DFT results

* SiH₃(NiPr₂) adsorbed on the clean α-Al₂O₃(0001) surface, associative (non-dissociative) adsorption at 0.73 nm⁻²: RPBE-D3//r2SCAN+rVV10 (remark: not checked against measurements; at best metastable, as a reacted form is lower in r2SCAN+rVV10) adsorption energy, defined as E(adsorbate/surface) − E(surface) − E(free adsorbate) -1.85 eV
* a-Si₃N₄ surface bearing 4.3 NH₂ groups and 4.3 NH groups per nm², reaction N-H* + MoO2Cl2 → N-MoO2Cl* + HCl at a full inhibitor layer of phenol (bound by phenol → C6H5O* + H*; 1.7 per nm²), supercell area of 1.16 nm²: r2SCAN+rVV10 (remark: one patch of a glass that a learned potential made; the slab has a lower form) Bader charge of the reacting N atom at the transition state -1.64 e, Bader charge of the reacting H atom at the transition state 0.43 e, Bader charge of the reacting Mo atom at the transition state 2.50 e, Bader charge of the reacting Cl atom at the transition state -0.57 e
* freestanding (110)-oriented monoclinic Hf₀.₅Zr₀.₅O₂ (P21/c) thin film with a thickness of 8 cation layers, strained -3% along both in-plane axes, Hf and Zr on alternating atomic planes, nothing adsorbed: r2SCAN+rVV10 (remark: not checked against measurements) γ_surf (mean of both faces, relative to the equally strained crystal) 1.99 J m⁻², ΔE vs. unstrained bulk m-phase (P21/c) 626.5 meV per cation, excess energy of the equally strained parent bulk over the zero-strain bulk monoclinic polymorph (P21/c) 68.7 meV per cation, absolute vacuum-level difference between the two surfaces 0.06 eV
* the aqueous cleavage of the Si-O bond of SiF3-OSiH3 (a cluster model of SiO2) by H2F3⁻, 3 further explicit waters, etchant at 1 mol/L, associative path: ωB97M-V/C-PCM//B3LYP-D4 (remark: this method missed its lab check) Gibbs energy of activation at 25 °C taken as the largest increase from the reactants or any preceding minimum 34.3 kJ/mol, base-10 logarithm of the per-bond Eyring rate in s⁻¹ at 25 °C and an etchant concentration of 1 mol L⁻¹ 6.8
* (Be, Hf)-codoped w-AlN with Be on 8.33% and Hf on 8.33% of cation sites, cell and ions relaxed to zero stress, single Al₄₀Be₄Hf₄N₄₈ SQS cell: r2SCAN+rVV10 κ_⊥ (static, perpendicular to c, fixed strain) 8.72, c-axis static dielectric constant, strain-clamped 13.54
* silanol-terminated SiO₂(101) in the α-cristobalite structure, α_OH = 4.9 OH/nm² (single silanols only), reaction O-Hf(C5H5)(NMe2)2* + NH3 → O-Hf(C5H5)(NH2)(NMe2)* + HNMe2 (co-reactant's ligand exchange; following O-H* + HfCp(NMe2)3 → O-Hf(C5H5)(NMe2)2* + HNMe2; the grafted Hf is bonded to one O of the surface), surface supercell of 1.63 nm²: transition-state theory on HSE06-D3(BJ)//r2SCAN+rVV10 (remark: r2SCAN+rVV10 missed its lab check on barriers; a higher saddle may lie on the way; a lower path may exist) log10(k/s⁻¹) from the adsorbed state at 300 °C 2.4, log10(k/s⁻¹) from the adsorbed state at 400 °C 3.9
* gaseous Nb(SiBrCl2)Br4: ωB97X-D3(BJ) electric dipole moment 0.22 D
* one excess La atom in organosilicate low-k dielectric (SiCOH) with 1/4 of bridges as CH₂, q = 0, average of the lowest-energy sites of the cells: r2SCAN+rVV10 on r2SCAN geometries (remark: not checked against measurements; the glass is a bond-switching model) E_sol vs. bulk La 0.91 eV, solution energy relative to an isolated La atom -3.31 eV
* surface reaction SiHI₂(a) → SiHI(a) + I(a) on the Si termination of hexagonal MoSi₂(10-11): harmonic transition-state theory on r2SCAN+rVV10//rev-vdW-DF2 (remark: the same calculation in rev-vdW-DF2 missed its lab check on barriers; the surface itself rearranges) log10 of the site-normalized backward rate constant in s⁻¹ at unit coverages, 300 °C 4.9
* O vacancy near the interface of monoclinic HfO₂(001) on amorphous SiO₂, 6.0 Å into the amorphous SiO2 from interface 1, total charge 0, reaction: Si-Si + H2 → Si-H + H-Si: r2SCAN+rVV10 (remark: one path at one site in one model; an end point may not be fully relaxed; not checked against measurements) barrier height for the reverse reaction 2.51 eV
* reaction Ru(cymene)(chd)* + O* → Ru(cymene)* + cyclo[CH(O)CH2CH2CHCHCH]* on Ru(0001), chd: 1,3-cyclohexadiene, cymene: p-cymene: r2SCAN+rVV10//rev-vdW-DF2 (remark: this method puts whole depositions too far uphill) ΔE_r (each adsorbed species calculated separately) -1.66 eV
* exchange reaction Ti(CH₃)Cl₃(g) + Si₂H₆(g) → TiHCl₃(g) + CH₃SiH₂SiH₃(g): transition-state theory with Eckart tunneling on r2SCAN-D4//ωB97X-D3(BJ) (remark: not checked against measurements) log10 rate constant (cm3 molecule-1 s-1, 100 °C, high-P limit) -30.4, log10 rate constant (cm3 molecule-1 s-1, 200 °C, high-P limit) -27.2, log10 rate constant (cm3 molecule-1 s-1, 300 °C, high-P limit) -25.1, log10 rate constant (cm3 molecule-1 s-1, 400 °C, high-P limit) -23.7
* F_i in a-In-Ga-Zn-O (In:Ga:Zn = 1:3:2), charge state -1, fluoride ion, bond lengths F–In 2.24 Å and F–Ga 2.26 Å: r²SCAN (remark: a learned potential made the glass) highest harmonic LVM wavenumber of the defect in a rigid host 286 1/cm, Bader charge on that F atom -0.82 e
* (2,4-dimethylpentadienyl)(ethylcyclopentadienyl)ruthenium adsorbed on TiN(111), with a full layer of O in the places of the next N, and H on one O in three, associative (non-dissociative) adsorption at 1.08 nm⁻²: r2SCAN+rVV10 (remark: not checked against measurements; an idealized termination) adsorption energy, defined as E(adsorbate/surface) − E(surface) − E(free adsorbate) -1.30 eV
* an isolated pair of neutral Ti and Lu atoms, lowest electronic state found, head-on collision, by centre-of-mass energy: scalar-relativistic Hartree-Fock (remark: not checked against measurements) minimum interatomic separation R_min in a collision at 3 eV 2.045 Å, minimum interatomic separation R_min in a collision at 10 eV 1.674 Å, minimum interatomic separation R_min in a collision at 30 eV 1.369 Å, minimum interatomic separation R_min in a collision at 100 eV 1.072 Å, minimum interatomic separation R_min in a collision at 300 eV 0.837 Å, minimum interatomic separation R_min in a collision at 1000 eV 0.612 Å
* the gas-phase ion-pair formation e⁻ + SiMeCl2 → SiMeCl⁺ + Cl⁻ + e⁻: CCSD(T)//ωB97X-D3(BJ) (remark: not checked against measurements) reaction threshold energy from thermochemistry at 0 K 8.40 eV
* otherwise H-covered diamond(001)-2×1, reaction H(g) + CH3* → CH2* + H2(g) (abstraction by a radical) at a surface C atom, a neighbouring C bears H, 1.01 nm² cell: ωB97M-V//r2SCAN+rVV10 (remark: r2SCAN+rVV10 missed its lab check on barriers) E_a from the adsorbed state 0.35 eV, saddle-point energy relative to the separated reactants 0.42 eV, E_a,rev (from adsorbed products) 0.62 eV, max(E_j − E_i) over all states i and later states j of the reaction path, including the desorbed state 0.42 eV
* rutile TiO2 with 4 Al for Ti and 4 Ta for Ti in 8 formula units, lowest arrangement found, stress-free, space group P-421m: r2SCAN+rVV10 (remark: not checked against measurements) effective number of nearest neighbors around Ta 5.8, maximum tantalum offset with respect to its site in the ideal structure 0.12 Å, maximum oxygen offset with respect to its site in the ideal structure 0.06 Å
* pair of neutral Co and Nb atoms in vacuum, for the lowest state found, signed by the polarity of the niobium end: scalar-relativistic r2SCAN dipole moment at R = 0.25 Å -1.04 D, dipole moment at R = 0.3 Å 5.20 D, dipole moment at R = 0.35 Å 3.81 D, dipole moment at R = 0.4 Å 2.29 D, dipole moment at R = 0.45 Å 1.28 D, dipole moment at R = 0.5 Å 0.61 D
* gaseous RhO3, name: rhodium trioxide: PBE0-D3(BJ)//ωB97X-D3(BJ) (remark: not checked against measurements; the double hybrid and the other functionals disagree) vertical electron affinity (VEA) 3.61 eV, adiabatic electron affinity 3.71 eV, anion vertical detachment energy 3.82 eV
* amorphous phase of In-Ga-Zn-O with 5:1:3 cation stoichiometry, O atom (bonded to 2 In and 2 Zn; 3.85 Å from the defect) at interstitial H (charge -1; as a hydroxyl; nearest metals Ga at 2.4 Å, In at 2.4 Å, In at 2.7 Å, Ga at 2.9 Å and In at 2.9 Å): LAK on r2SCAN geometries (remark: such values missed their lab check; a learned potential made the glass; the structure isn't a minimum in HSE06; metals trap two of the electrons, and in HSE06 such forms are almost never as stable as charge +1; includes a lasting rearrangement of the glass) oxygen-17 quadrupolar coupling C_Q 1.80 MHz
* Cu (Fm-3m), step along [1-12] on the (110) surface, unreconstructed, one layer high, from the vicinal (7 5 -1) surface with terraces 6.2 Å wide: RPBE on rescaled PBEsol geometries (remark: rough, as it depends on the slab's thickness; such dipoles came out smaller than the few measured ones) dipole moment per step-edge period μ_step (positive for a work function decrease) 0.021 D
* amorphous InGaZnO4 of low density (4.75 g/cm³), Ga atom (bonded to 4 O; 3.34 Å from the defect) at interstitial H (charge +1; as a hydroxyl; nearest metals Ga at 2.4 Å, In at 2.6 Å, Zn at 2.8 Å, Ga at 3.2 Å and Zn at 3.3 Å): r²SCAN (remark: such values missed their lab check; a learned potential made the glass) ⁷¹Ga NMR quadrupolar coupling parameter C_Q 16.5 MHz, η_Q 0.72
* AlCl₃ on mono-Cl-terminated Si(100)-(2×1), both dimer atoms carrying one Cl each, associative (non-dissociative) adsorption at 0.85 nm⁻²: RPBE-D3//r2SCAN+rVV10 (remark: not checked against measurements; counts from the monomer, though the vapour can be largely dimers) adsorption energy, defined as E(adsorbate/surface) − E(surface) − E(free adsorbate) -0.33 eV
* gaseous In(SiCl3)Cl2, name: dichloro(trichlorosilyl)indium: ωB97M-V//ωB97X-D3(BJ) r_rms of the orbital vacated on vertical ionisation 2.6 Å
* tetragonal GeSi₃ (P-4m2), Ni_{Ge}, atomically ordered alloy: r2SCAN with HSE06 band edges (remark: such peaks were too low in GaN; this method missed its lab check on levels) PL peak position for radiative hole capture by the -1 charge state 0.55 eV
* GaAs(110) clean surface, reaction MoO2Cl2 → MoO2Cl* + Cl* (dissociative adsorption), surface supercell of 1.35 nm²: r2SCAN+rVV10 (remark: not checked against measurements) adsorption energy before reaction (negative if bound) -1.43 eV, reaction energy from separated reactants to product -1.80 eV
* amorphous phase of In-Ga-Zn-O with 5:1:6 cation stoichiometry, O atom (neighbours Zn at 2.03 Å (which has 4 O), In at 2.12 Å (6 O), Zn at 2.16 Å (5 O), In at 2.20 Å (5 O); H at 2.27 Å; 2.27 Å from the defect) at interstitial H (charge 0; as H on metal; nearest metals Zn at 1.8 Å, Zn at 1.9 Å, In at 2.1 Å, Zn at 2.1 Å and In at 3.2 Å): LAK on r2SCAN geometries (remark: a learned potential made the glass; the structure isn't a minimum in HSE06; this form is never the stable one in HSE06) integrated s spin density within the atom's PAW sphere 0.004 electrons, p spin population ρ_p inside the atom's PAW sphere 0.116 electrons
* SiH adlayer on Si-terminated CoSi₂(111), A = 1.12 nm²: rev-vdW-DF2 work function at a coverage of 8.1 per nm² 4.23 eV, adsorbate Bader charge, averaged over the adlayer, at 8.1 adsorbates/nm² 0.06 e, work function at a coverage of 9.0 per nm² 4.22 eV, adsorbate Bader charge, averaged over the adlayer, at 9.0 adsorbates/nm² 0.06 e, work function at a coverage of 9.9 per nm² 4.32 eV, adsorbate Bader charge, averaged over the adlayer, at 9.9 adsorbates/nm² 0.05 e
* Mo(C₆H₆)₂(a) → Mo(C₆H₆)(a) + C₆H₆(a) on hydrogen-precovered molybdenum (110) at 11.4 H nm⁻², A = 1.75 nm²: optB88-vdW//rev-vdW-DF2 (remark: the same calculation in rev-vdW-DF2 missed its lab check on clean surfaces' barriers; any barrier to entering the layer is left out; DFT didn't follow the whole path) E_TS − E(gas-phase reactant) -0.46 eV
* entrance-channel complex of the gas-phase HfCl₄ + SiH₃ → HfCl₃ + SiH₃Cl abstraction, doublet state: PBE0-D3(BJ)//ωB97X-D3(BJ) (remark: not checked against measurements; strong spin-orbit coupling is left out) enthalpy relative to the separated reactants at 298 K -28.1 kJ/mol
* the reaction SiH4* + F* → SiH3* + HF* on Si-terminated IrSi(011) (axes b < a < c): RPBE//rev-vdW-DF2 (remark: not checked against measurements) ΔE_r (each adsorbed species calculated separately) 0.25 eV